Calculated properties

low-density amorphous structure of InGaZnO$_{4}$ at 4.75 grams per cubic centimetre, Ga atom (bonded to 4 O; 3.21 Å from the defect) at an O vacancy holding one H (charge -1; as H on metal; the missing O was bonded to 2 In and 1 Ga; nearest metals Ga at 1.7 Å, In at 2.6 Å, Ga at 3.2 Å, Zn at 3.3 Å and In at 3.5 Å) | r2SCAN (remark: such values missed their lab check; a learned potential made the glass; it may ionize in a larger cell; metals trap two of the electrons, and in HSE06 such forms are almost never as stable as charge +1; the sign means little, as η is near 1) | ⁷¹Ga quadrupolar coupling constant C_Q: 9.1 MHz | electric field gradient asymmetry parameter: 0.92
am-Ga$_{2}$O$_{3}$, Ga atom (bonded to 4 O; to 5 O without the defect; 2.07 Å from the defect) at an O vacancy (charge +2; the missing O was bonded to 3 Ga; nearest metals Ga at 2.1 Å, Ga at 2.4 Å, Ga at 3.0 Å, Ga at 3.2 Å and Ga at 3.5 Å) | LAK on r2SCAN geometries (remark: such values missed their lab check; a learned potential made the glass; the structure isn't a minimum in HSE06; includes a lasting rearrangement of the glass) | ⁷¹Ga quadrupolar coupling constant C_Q: 24.7 MHz
amorphous phase of In-Ga-Zn-O with 2:1:1 cation stoichiometry, Ga atom (bonded to 4 O at 1.83 to 1.87 Å), pristine, quenched model 7 | r2SCAN with semicore states (remark: such values missed their lab check; a learned potential made the glass; the sign means little, as η is near 1) | ⁷¹Ga quadrupolar coupling constant C_Q: 8.2 MHz